Computed values

| Compound | Symmetry | Case | Theory | Remark | Calculated electronic band gap [eV] |
|---|---|---|---|---|---|
| MoSeTe | P63mc | sheet, 2 layers | LDA | - | 0.79 |
| ordered PtCd$_{0.5}$Zn$_{0.5}$ | P4/mmm, no. 123 | - | GGA-PBEsol | - | 0.00 |
| GeSb$_{2}$Se$_{2}$Te$_{2}$ | R3m, no. 160 | - | MS2 | doubtful: the gap is so narrow that the bands may be crossed or inverted | 0.07 |
| In3GaN4 | Cm | (010) surface, 6.9 Å film | optB88-vdW | - | 0.75 |